Calculated properties

compound; symmetry; method; result
LiYOSe; P4/nmm; DFT-r2SCAN; "minimum Y–O interatomic distance 2.24 Å; minimum Li–Se interatomic distance 2.52 Å"
CrPd14Te; P4/mmm; DFT-r2SCAN; "minimum Cr–Pd interatomic distance 2.75 Å; closest Pd–Pd contact distance 2.76 Å; minimum Pd–Te interatomic distance 2.78 Å"
Ba2Cu3Ge5; Ibam; DFT-r2SCAN; "minimum Cu–Ge interatomic distance 2.53 Å; minimum Ba–Ge interatomic distance 3.31 Å"
Li2Ni2PdO6; C2/m; r²SCAN+U; "minimum Ni–O interatomic distance 1.87 Å; minimum Pd–O interatomic distance 2.00 Å; minimum Li–O interatomic distance 2.04 Å"
Cs2KSnBr6; I4/m; r²SCAN+rVV10; "minimum Sn–Br interatomic distance 2.75 Å; minimum K–Br interatomic distance 3.11 Å; minimum Cs–Br interatomic distance 3.66 Å"
BaAgBiCl6; P-31c; r²SCAN+rVV10; "minimum Bi–Cl interatomic distance 2.72 Å; minimum Ag–Cl interatomic distance 2.77 Å; minimum Ba–Cl interatomic distance 3.06 Å"
YbZn11; I41/amd; DFT-r2SCAN; "closest Zn–Zn contact distance 2.54 Å; minimum Yb–Zn interatomic distance 3.22 Å"
Zr3PdPt2ZnIn2; Amm2; DFT-r2SCAN; "minimum Pd–Zn interatomic distance 2.57 Å; minimum Pd–In interatomic distance 2.69 Å; minimum Pt–Zn interatomic distance 2.70 Å; minimum Zr–Pt interatomic distance 2.78 Å"